According to AM05, the Cd_Al defect (next to 8 Al, 2 Ti and 2 W) in Ti-W-Al compound TiWAl6 (No. 12) (site fraction 1/18) has a density of states within about 0.4 eV of the Fermi level of 0.307 states/eV per atom. At the DFT-r2SCAN level, the (001) surface of ZrSi2 (Cmcm) (5.5 Å film) (remark: doubtful: it includes the strain energy of another functional's geometry) shows a surface energy of 1.69 J/m². At the PW91 level, the (001) surface of eta-AuSn4 (Ccce) (13.1 Å film) shows a density of states within about 0.2 eV of the Fermi level of 0.524 states/eV per atom. At the WC level, the (10-10) face of wurtzite cadmium telluride (No. 186) (slab thickness = 8.1 Å) shows an electron affinity of 4.05 eV. As measured, CdTe (cubic, F-43m) has an electron affinity of 4.28 eV. According to DFT-PBEsol, the (11-20) face of ordered Hg0.5Zn0.5Se (No. 156) (slab thickness = 8.3 Å) has an electron affinity of 4.41 eV. According to DFT-PBEsol, Cd5S2SeTe2 (No. 160) has a volume of 29.1 Å³ per atom. According to DFT-PBEsol, the (010) surface of TaNbO5 (P21/m) (7.7 Å film) has a calculated band gap of 2.39 eV. At the HSE03 level, the (11-20) face of NiAs-type chromium monotelluride (No. 194) (slab thickness = 8.1 Å) shows a net moment of 2.00 μB per atom. According to optB88-vdW, the V_S× defect (site 7 of 7) in NbW3S7Se (No. 156) (36 atoms per supercell, pure elements as reference) (remark: doubtful: it includes the strain energy of another functional's geometry) has a defect formation energy of 3.12 eV. At the DFT-r2SCAN level, the (001) face of S-phase MgCuAl2 (slab thickness = 3.5 Å) shows a work function of 4.16 eV. According to DFT-PBE, Sb substituting for Sn (site 1 of 2) in NaLiSn4As4 (P-1) (1 in 12) has a substitution energy of -0.06 eV. At the PET-OMat-S (machine-learned potential) level, the In_Al defect in chalcopyrite silver aluminum telluride (site fraction 1/10) shows a substitution energy of 0.30 eV.